Computed values

Task: estimate the optB86b-vdW result for Hf2ZrC3 (space group I4/mmm) (constrained to the Hf2TiC3 lattice).
Answer: calculated band gap 0.00 eV

Measurements on CuGaO2 (phase not stated) find an optical gap of 3.6 eV (direct absorption edge, at F and L points).
Task: estimate the PBE+D4 result for 2H-CuGaO2 (space group P63/mmc).
Answer: calculated band gap 0.60 eV

Measurements on HfSiO4 (amorphous) find a band gap of 6.0 eV.
Q: What does SCAN give for HfSiO4 (space group Cmmm)?
A: The calculated band gap is 2.47 eV.

Task: estimate the r2SCAN+rVV10 result for Ta2WMoS8 (space group Pmm2).
Answer: calculated band gap 0.00 eV

Q: What does HSE06 give for Sc3Ga2AlN6 (space group P3m1) ((0001) plane strained biaxially by +3%, remaining dimensions unchanged)?
A: The calculated band gap is 3.26 eV.

Task: estimate the LDA result for CrAuO2 (space group R-3m) (under an applied pressure of 10 GPa).
Answer: calculated band gap 0.15 eV

Q: What does r2SCAN+D3(BJ)-ATM give for LiCa3MgB3N6 (space group R-3m) ((0001) biaxial strain, ε = +1.2%)?
A: The calculated band gap is 2.58 eV.

Q: What does GGA-PBEsol give for GaAl3AsSb3 (space group Cm) (+1% biaxial strain in the (100) plane)?
A: The calculated band gap is 0.31 eV.